Calculated properties

Within r²SCAN+rVV10, GaCl3 adsorbed on bare Mo(110) (coverage 0.89 per nm², reacted: split into Ga (on Mo) and 3 × Cl (on Mo), 3 Ga-Cl bonds opened) (remark: this method missed its lab check; counts from the monomer, though the vapour can be largely dimers) is found to have an adsorption energy with surface reaction, referenced to the gas-phase molecule (exothermic negative) of -5.88 eV.
Ir(111) with adsorbed CH2 and no other surface species or termination layer (coverage 0.98 per nm², reacted: split into CH (on Ir) and H (on Ir), 1 C-H bond opened) was studied in rev-vdW-DF2 (remark: the same calculation in r2SCAN+rVV10 missed its lab check; other products may be lower), where its adsorption energy with surface reaction, referenced to the gas-phase molecule (exothermic negative) equals -5.00 eV.
NH2/a-HfO2 with 6.7 surface OH groups per nm² (coverage 0.84 per nm², reacted: NH3 (with H from the surface, on Hf)) was studied in r²SCAN+rVV10 (remark: not checked against measurements; one small patch, and a learned potential made the glass; other products may be lower), where its adsorption energy with surface reaction, referenced to the gas-phase molecule (exothermic negative) equals -1.15 eV.
Within ωB97M-V//r²SCAN+rVV10, ZnMe2 adsorbed on hydroxylated β-Ga2O3(010), with 5.8 terminal OH and 5.8 bridging OH per nm² (coverage 0.73 per nm², reacted: split into ZnCH3 (on O) and CH3 (on Ga), 1 Zn-C bond opened) (remark: not checked against measurements; other products may be lower) is found to have an adsorption energy with surface reaction, referenced to the gas-phase molecule (exothermic negative) of -1.39 eV.
Within vdW-DF2, Si(nPr)Cl3 adsorbed on bare Co(0001) (coverage 1.19 per nm², reacted: split into SiC3H7Cl (on Co) and 2 × Cl (on Co), 2 Si-Cl bonds opened) (remark: the same calculation in r2SCAN+rVV10 missed its lab check; other products may be lower) is found to have an adsorption energy with surface reaction, referenced to the gas-phase molecule (exothermic negative) of -1.22 eV.
Within ωB97M-V//r²SCAN+rVV10, HCOOH adsorbate on Si(110) with a complete Si–H termination layer (coverage 0.80 per nm², reacted: CH3O2 (with H from the surface, on Si)) (remark: not checked against measurements; other products may be lower) is found to have an adsorption energy with surface reaction, referenced to the gas-phase molecule (exothermic negative) of -1.14 eV.
Within RPBE-D3//r²SCAN+rVV10, XeF2/freestanding 1L-MoS2 with V_S in the top S plane at a concentration of 1 per 16 sites of that plane (coverage 0.72 per nm², reacted: split into Xe (unbound), F (on S) and F (on Mo), 2 Xe-F bonds opened) (remark: not checked against measurements; other products may be lower) is found to have an adsorption energy with surface reaction, referenced to the gas-phase molecule (exothermic negative) of -3.07 eV.
Within r²SCAN+rVV10, Rh(111) with adsorbed NF3 and no other surface species or termination layer (coverage 1.01 per nm², reacted: split into N (on Rh) and 3 × F (on Rh), 3 F-N bonds opened) (remark: this method missed its lab check; other products may be lower) is found to have an adsorption energy with surface reaction, referenced to the gas-phase molecule (exothermic negative) of -7.02 eV.
SiMe3Cl adsorbed on bare Cu2O(111) (coverage 0.81 per nm², reacted: split into SiC3H9 (on Cu and O) and Cl (on Cu), 1 Si-Cl bond opened) was studied in RPBE-D3//r²SCAN+rVV10 (remark: not checked against measurements; other products may be lower), where its adsorption energy with surface reaction, referenced to the gas-phase molecule (exothermic negative) equals -1.84 eV.
Co(CO)3(NO) adsorbed on Ru(0001), with a full layer of H in fcc hollows (coverage 0.99 per nm², reacted: CoC3HNO4 (with H from the surface, on H and Ru)) was studied in rev-vdW-DF2 (remark: not checked against measurements; other products may be lower), where its adsorption energy with surface reaction, referenced to the gas-phase molecule (exothermic negative) equals -0.49 eV.
HfCl4 on bare alpha-Al2O3(0001) (coverage 0.73 per nm², reacted: split into HfCl3 (on Al and O) and Cl (on Al), 1 Hf-Cl bond opened) was studied in rev-vdW-DF2//r²SCAN+rVV10 (remark: not checked against measurements; other products may be lower), where its adsorption energy with surface reaction, referenced to the gas-phase molecule (exothermic negative) equals -4.08 eV.
NF3 adsorbed on the clean, buckled-dimer Ge(100)-p(2×2) surface (coverage 0.78 per nm², reacted: split into NF2 (on Ge) and F (on Ge), 1 F-N bond opened) was studied in HSE06-D3//r²SCAN+rVV10 (remark: the same calculation in r2SCAN+rVV10 missed its lab check; other products may be lower), where its adsorption energy with surface reaction, referenced to the gas-phase molecule (exothermic negative) equals -3.35 eV.
Within rev-vdW-DF2//r²SCAN+rVV10, CoCp2 adsorbed on bare AlN(10-10) (coverage 1.08 per nm², reacted: split into CoC10H8 (on Al and N) and 2 × H (on N), 3 Co-C and 2 C-H bonds opened) (remark: not checked against measurements; other products may be lower) is found to have an adsorption energy with surface reaction, referenced to the gas-phase molecule (exothermic negative) of -2.88 eV.
Within RPBE-D3//r²SCAN+rVV10, BF3 adsorbed on amorphous SiO2 with 4.1 Si-CH3 per nm² (coverage 0.69 per nm², reacted: split into BCH3F2 (with CH3 from the surface, unbound) and F (on Si), 1 B-F bond opened) (remark: not checked against measurements; one small patch, and a learned potential made the glass; other products may be lower) is found to have an adsorption energy with surface reaction, referenced to the gas-phase molecule (exothermic negative) of -0.68 eV.
HCl/r-GeO2(110) (clean) (coverage 0.93 per nm², reacted: split into Cl (on Ge) and H (on O), 1 Cl-H bond opened) was studied in rev-vdW-DF2//r²SCAN+rVV10 (remark: not checked against measurements; depends on the slab's thickness), where its adsorption energy with surface reaction, referenced to the gas-phase molecule (exothermic negative) equals -1.59 eV.
Within r²SCAN+rVV10, SOCl2 on an initially clean (100) surface of TiN (coverage 0.86 per nm², reacted: split into SO (on Ti) and 2 × Cl (on Ti), 2 S-Cl bonds opened) (remark: this method missed its lab check; other products may be lower) is found to have an adsorption energy with surface reaction, referenced to the gas-phase molecule (exothermic negative) of -6.31 eV.
Within ωB97M-V//r²SCAN+rVV10, Hf(NMe2)4 adsorbed on GaN(0001), with OH on three in four of the top Ga atoms and H2O on the rest (coverage 0.95 per nm², reacted: split into HfC6H19N3 (with H from the surface, on O) and C2H7N (with H from the surface, unbound), 1 Hf-N bond opened) (remark: not checked against measurements; the slab has an unscreened polarization field; the surface is metastable, as it has a lower form; other products may be lower) is found to have an adsorption energy with surface reaction, referenced to the gas-phase molecule (exothermic negative) of -3.84 eV.
SiMe3Cl adsorbed on bare monoclinic ZrO2(-111) (coverage 0.75 per nm², reacted: split into SiC3H9 (on O) and Cl (on Zr), 1 Si-Cl bond opened) was studied in HSE06-D3//r²SCAN+rVV10 (remark: not checked against measurements; other products may be lower), where its adsorption energy with surface reaction, referenced to the gas-phase molecule (exothermic negative) equals -2.67 eV.
Within rev-vdW-DF2//r²SCAN+rVV10, CF2 on an initially clean (100) surface of MgO (coverage 0.71 per nm², reacted: split into CO (with O from the surface, on Mg) and 2 × F (on Mg), 2 C-F bonds opened) (remark: not checked against measurements; other products may be lower) is found to have an adsorption energy with surface reaction, referenced to the gas-phase molecule (exothermic negative) of -3.62 eV.
Within rev-vdW-DF2//r²SCAN+rVV10, F2 adsorbate on OH/NH-terminated β-Si3N4(0001) (6.0 OH nm⁻², 6.0 NH nm⁻²) (coverage 0.67 per nm², reacted: split into HF (with H from the surface, unbound) and F (on N), 1 F-F bond opened) (remark: not checked against measurements; the surface is metastable, as it has a lower form; other products may be lower) is found to have an adsorption energy with surface reaction, referenced to the gas-phase molecule (exothermic negative) of -2.37 eV.
Within r²SCAN+rVV10, AlMe2Cl adsorbed on fluorinated bixbyite In2O3(111), with 3.4 bridging F per nm² (coverage 0.56 per nm², reacted: split into AlC2H6 (on F and O) and Cl (on In), 1 Al-Cl bond opened) (remark: not checked against measurements; counts from the monomer, though the vapour can be largely dimers; other products may be lower) is found to have an adsorption energy with surface reaction, referenced to the gas-phase molecule (exothermic negative) of -2.64 eV.
ZnMe2 adsorbed on bare amorphous InGaZnO4 (coverage 0.86 per nm², reacted: split into ZnCH3 (on O) and CH3 (on In), 1 Zn-C bond opened) was studied in ωB97M-V//r²SCAN+rVV10 (remark: not checked against measurements; one small patch, and a learned potential made the glass; other products may be lower), where its adsorption energy with surface reaction, referenced to the gas-phase molecule (exothermic negative) equals -2.49 eV.
NF3 adsorbed on fluorinated wurtzite ZnO(10-10), with 11.9 F per nm² (coverage 0.75 per nm², reacted: split into NO (with O from the surface, unbound) and 3 × F (on Zn), 3 F-N bonds opened) was studied in r²SCAN+rVV10 (remark: not checked against measurements; the surface is metastable, as it has a lower form; other products may be lower), where its adsorption energy with surface reaction, referenced to the gas-phase molecule (exothermic negative) equals -4.60 eV.
CF2/hydroxylated bixbyite Y2O3(111), bridging OH density 3.1 nm⁻² (coverage 0.52 per nm², reacted: split into CO (with O from the surface, on Y) and 2 × F (on Y), 2 C-F bonds opened) was studied in RPBE-D3//r²SCAN+rVV10 (remark: not checked against measurements; other products may be lower), where its adsorption energy with surface reaction, referenced to the gas-phase molecule (exothermic negative) equals -4.86 eV.
ClF3 adsorbed on Si0.5Ge0.5(100), with OH on each dimer's Si and H on its Ge, on alternate sides of the row (coverage 0.82 per nm², reacted: split into Cl (on Si) and 3 × F (on Si), 3 Cl-F bonds opened) was studied in RPBE-D3//r²SCAN+rVV10 (remark: not checked against measurements; one random arrangement of the alloy; other products may be lower), where its adsorption energy with surface reaction, referenced to the gas-phase molecule (exothermic negative) equals -10.39 eV.
H2O adsorbed on bare 4H-SiC(11-20) (coverage 0.93 per nm², reacted: split into OH (on Si) and H (on C), 1 O-H bond opened) was studied in RPBE-D3//r²SCAN+rVV10 (remark: the same calculation in r2SCAN+rVV10 missed its lab check; other products may be lower), where its adsorption energy with surface reaction, referenced to the gas-phase molecule (exothermic negative) equals -3.13 eV.
Si2H6 adsorbed on hydroxylated rutile SnO2(110), with 4.7 terminal OH and 4.7 bridging OH per nm² (coverage 0.78 per nm², reacted: split into 2 × SiH3 (on O), 1 Si-Si bond opened) was studied in RPBE-D3//r²SCAN+rVV10 (remark: not checked against measurements; electrons probably enter the slab's conduction band, so it's sensitive to the cell and method; depends on the slab's thickness; other products may be lower), where its adsorption energy with surface reaction, referenced to the gas-phase molecule (exothermic negative) equals -1.42 eV.
Within ωB97M-V//r²SCAN+rVV10, AlMe2Cl adsorbed on bare tetragonal SrTiO3(001), TiO2-ended (coverage 0.83 per nm², reacted: split into AlCH3 (on O and Sr), CH3 (on Ti) and Cl (on Ti), 1 Al-C and 1 Al-Cl bonds opened) (remark: not checked against measurements; the real surface's reconstruction is left out; counts from the monomer, though the vapour can be largely dimers; other products may be lower) is found to have an adsorption energy with surface reaction, referenced to the gas-phase molecule (exothermic negative) of -3.65 eV.
Within r²SCAN+rVV10, SiCl4 adsorbed on bare WC(0001), ending in W (coverage 1.14 per nm², reacted: split into SiCl2 (on W) and 2 × Cl (on W), 2 Si-Cl bonds opened) (remark: this method missed its lab check; other products may be lower) is found to have an adsorption energy with surface reaction, referenced to the gas-phase molecule (exothermic negative) of -4.50 eV.
Within ωB97M-V//r²SCAN+rVV10, SiCl4 adsorption on the pristine 2×1 diamond(100) surface with symmetric dimers (coverage 0.99 per nm², reacted: split into SiCl3 (on C) and Cl (on C), 1 Si-Cl bond opened) (remark: the same calculation in r2SCAN+rVV10 missed its lab check; other products may be lower) is found to have an adsorption energy with surface reaction, referenced to the gas-phase molecule (exothermic negative) of -2.28 eV.
Within r²SCAN+rVV10, GeCl2 adsorbed on bare Cu(111) (coverage 1.14 per nm², reacted: split into Ge (on Cu) and 2 × Cl (on Cu), 2 Ge-Cl bonds opened) (remark: this method missed its lab check; other products may be lower) is found to have an adsorption energy with surface reaction, referenced to the gas-phase molecule (exothermic negative) of -2.67 eV.
SiMe3(NMe2) adsorbed on bare θ-TaN(0001), ending in Ta (coverage 1.12 per nm², reacted: split into SiC4H12N (on Ta), CH2 (on Ta) and H (on Ta), 1 Si-C and 1 C-H bonds opened) was studied in vdW-DF2 (remark: the same calculation in r2SCAN+rVV10 missed its lab check; the surface is metastable, as it has a lower form; other products may be lower), where its adsorption energy with surface reaction, referenced to the gas-phase molecule (exothermic negative) equals -3.02 eV.